First-principles data

r2SCAN+D3(BJ) gives the Sb_Se defect (next to 1 Sn and 2 Ta) in VSn2TaSe8 in P2/m (substitution level 1/16) an electronic density of states near the Fermi level (within about 0.4 eV) of 0.333 states/eV per atom and a max. atomic spin moment ms of 1.791 Bohr magnetons.

HSE06 gives the Pd_Ni defect in Ni3In in P63/mmc (substitution level 1/18) (remark: doubtful: the cell isn't fully relaxed) an electronic density of states near the Fermi level (within about 0.4 eV) of 0.279 states/eV per atom, a spin polarization near the Fermi level of -14.43 %, a net spin magnetic moment per cell of 12.19 Bohr magnetons and a max. atomic spin moment ms of 0.926 Bohr magnetons.

HSE06 gives the v_La^{0} defect (site 1 of 2) in La8Si5As in I-4 (simulation box of 28 atoms) (remark: doubtful: the average over energy may be far from the value at the Fermi level itself, and can even change the other way) an electronic density of states near the Fermi level (within about 0.4 eV) of 0.411 states/eV per atom.

LDA predicts that the Be_W^{0} defect in hexagonal Laves phase Be2W (simulation box of 36 atoms) has an electronic density of states near the Fermi level (within about 0.4 eV) of 0.276 states/eV per atom.

r2SCAN-L gives V3Mo5 in P4/mmm an electronic density of states near the Fermi level (within about 0.4 eV) of 0.636 states/eV per atom.

r2SCAN+SOC gives Al substituting for Ge in Sc4Ge2O in I4/mmm (1 in 10) an electronic density of states near the Fermi level (within about 0.4 eV) of 0.744 states/eV per atom.

v2-sregTM gives La5CSe4 in I4 an electronic density of states near the Fermi level (within about 0.4 eV) of 0.470 states/eV per atom.

PBEsol gives Si substituting for Ga (5-fold site) in Ba2CuGa3Al4 in C222 (1 in 9) an electronic density of states near the Fermi level (within about 0.4 eV) of 0.359 states/eV per atom.

r²SCAN predicts that O substituting for C (next to 3 Nb and 3 V) in TaNb4VC3 in P3m1 (1 in 12) has an electronic density of states near the Fermi level (within about 0.4 eV) of 0.413 states/eV per atom.

HSE06 gives the v_Mo^{0} defect (site 2 of 5) in TaNbMo5P7 in P3m1 (simulation box of 42 atoms) an electronic density of states near the Fermi level (within about 0.4 eV) of 0.328 states/eV per atom.

LDA predicts that ordered LaPtSb0.5P0.5 in P3m1 has an electronic density of states near the Fermi level (within about 0.4 eV) of 0.427 states/eV per atom.

HISS predicts that the I_Te defect (site 2 of 3) in ordered PtS0.5Se0.75Te0.75 in Pm (8.33% I substitution) has an electronic density of states near the Fermi level (within about 0.4 eV) of 0.205 states/eV per atom.